Simulation summary

Crystal; Space group; Method; Result
orthorhombic Ca₃CrN₄; Pbca; r²SCAN; effective mass of electrons 1.90 m0
tetragonal Sr₂Au₃ZnAl₄; P4̄m2; r²SCAN; "shear modulus μ 30.1 GPa; Young modulus 80.0 GPa; Poisson ratio 0.33; ρ 7.41 g/cc; hydrostatic bulk modulus 77.9 GPa; A^U 0.27"
La2Si2I; Imma; r²SCAN+rVV10; "unscreened free-carrier plasma energy ħω_p 2.71 eV; lowest principal unscreened plasma frequency 1.15 eV; energy of the lowest plasmon mode 14.58 eV; solar absorptivity of the opaque material 58 %; T_lum (film thickness 10 nm) 40 %; width of the photon-energy range with hyperbolic dispersion 0.41 eV"
hexagonal SrCu₂Al; P6₃/mmc; r²SCAN; "shear modulus μ 30.3 GPa; Young modulus 77.6 GPa; Poisson ratio 0.28; ρ 4.74 g/cc; hydrostatic bulk modulus 56.4 GPa; A^U 2.6"